Simulation summary

Li2Sr3CaY2Mg10N12 (C2/m, No. 12) by DFT-r2SCAN -> r2SCAN high-frequency relative permittivity 5.50
magnesium metavanadate (P-31m, No. 162) by DFT-r2SCAN -> r2SCAN high-frequency relative permittivity 7.46
potassium zinc hydride (KZnH3) (P212121, No. 19) by DFT-r2SCAN -> r2SCAN high-frequency relative permittivity 2.95
MgSc4Al6O16 (P2/c) by DFT-r2SCAN -> r2SCAN high-frequency relative permittivity 3.32
Rb3Bi7O9Te3 (P63, No. 173) by DFT-r2SCAN -> r2SCAN high-frequency relative permittivity 5.07
lanthanum monosilicate (P21/c, No. 14) by DFT-r2SCAN -> r2SCAN high-frequency relative permittivity 3.63
K3SbO (P1) by DFT-r2SCAN -> r2SCAN high-frequency relative permittivity 5.02
lithium metaantimonate (C2/m, No. 12) by DFT-r2SCAN -> r2SCAN high-frequency relative permittivity 3.26
chalcopyrite BeCN2 (I-42d) by DFT-r2SCAN -> r2SCAN high-frequency relative permittivity 4.60
calcium yttrium telluride (Ca2Y2Te5) (P-3m1, No. 164) by DFT-r2SCAN -> r2SCAN high-frequency relative permittivity 7.04
scandium orthoaluminate perovskite by DFT-r2SCAN -> r2SCAN high-frequency relative permittivity 4.10
calcium magnesium molybdenum oxide (Ca2MgMoO6) (P21/c, No. 14) by DFT-r2SCAN -> r2SCAN high-frequency relative permittivity 4.50